| Compound | Space group | System | Theory | Remark | Work function [eV] | experiment |
|---|---|---|---|---|---|---|
| VRh | Cmmm | (100) surface, 8.6 Å film | BEEF-vdW | - | 4.68 | - |
| tetragonal Fe₅Pt₂Pd₂Ni | P4mm, no. 99 | (110) facet, t_film = 5.6 Å | HSE12 | - | 4.53 | - |
| hexagonal VAl₅ | P6₃22, no. 182 | (101̄0) facet, t_film = 12.6 Å | r2SCAN+D3(BJ) | doubtful | 3.87 | - |
| trigonal IrPt₂ | P3̄m1, no. 164 | (101̄0) facet, t_film = 7.2 Å | DFT-PBEsol | - | 5.63 | - |
| tetragonal BaAg₂Sb₂ | P4/nmm, no. 129 | (110) facet, t_film = 9.5 Å | r2SCAN+SOC | - | 4.05 | - |
| Fe₃Ir | - | (100)-oriented film, approximately 8 Å in thickness, {0001}-oriented in the parent hexagonal frame, manganese in place of the outermost iron | HISS | doubtful | 4.58 | - |
| orthorhombic NbNiSi | Pnma, no. 62 | (001) facet, t_film = 10.5 Å | DFT-PBEsol | - | 4.19 | - |
| cubic TaH₂ | Fm3̄m, no. 225 | (111) facet, t_film = 20.8 Å | r2SCAN+SOC | - | 4.03 | - |
| trigonal Au₂Zn₃ | P3̄m1, no. 164 | (0001) facet, t_film = 10.6 Å | DFT-PBEsol | doubtful | 4.42 | - |
| orthorhombic PdZn₅ | Cmmm, no. 65 | (010) facet, t_film = 11.5 Å | DFT-r2SCAN | - | 4.44 | - |
| tetragonal Sc₅MnCu₄ | P4/mmm, no. 123 | (110) facet, t_film = 4.5 Å | DFT-HSE06 | - | 3.44 | - |
| tetragonal CaY₂Zn₂ | P4/mbm, no. 127 | (101) facet, t_film = 11.8 Å | DFT-PBEsol | - | 3.09 | - |
| MoCoNi₂ | - | (001)-oriented film, approximately 8 Å in thickness, {0001}-oriented in the parent hexagonal frame, platinum in place of the outermost cobalt | DFT (LDA) | - | 5.29 | - |
| orthorhombic Ta₂SnSe₄ | Imm2, no. 44 | (100) facet, t_film = 6.8 Å | DFT-r2SCAN | - | 4.38 | - |
| Ir₂ZnAl | - | (110)-oriented film, about 13 Å thick, with cobalt in place of the outermost iridium | HISS | doubtful | 4.85 | - |
| Cr3Si4 | I4/mmm | (110) surface, 8.5 Å film | r2SCAN+rVV10 | - | 4.52 | - |
| HfIrSn | - | (110)-oriented film, about 9 Å thick, with cobalt in place of the outermost iridium | DFT (LDA) | - | 4.15 | - |
| orthorhombic CrB₄ | Pnnm, no. 58 | (001) facet, t_film = 5.7 Å | r2SCAN+rVV10 | - | 4.75 | - |
| monoclinic ordered Hf₀.₅Ti₀.₅SSe | P2/m, no. 10 | two-dimensional structure, 2 layers thick | DFT (LDA) | - | 5.80 | - |
| rhombohedral MgZr₃Rh₄ | R3̄m, no. 166 | (112̄0) facet, t_film = 4.6 Å | HSE03 | - | 3.91 | - |
| tetragonal VWFe₂ | P4/mmm, no. 123 | (110) facet, t_film = 5.8 Å | DFT-PBEsol | - | 4.71 | - |
| trigonal Ni₂Cu₇ | P3̄1m, no. 162 | (101̄0) facet, t_film = 7.5 Å | DFT-r2SCAN | - | 4.30 | - |
| orthorhombic Nb | Cccm, no. 66 | (001) facet, t_film = 14.4 Å | HSE12s+SOC | - | 4.67 | Nb (bcc, Im-3m): work function = 4.02 eV (single crystal, (001) face) |
| orthorhombic VW₂Si₆ | C222, no. 21 | (001) facet, t_film = 6.4 Å | DFT-PBEsol | - | 4.40 | - |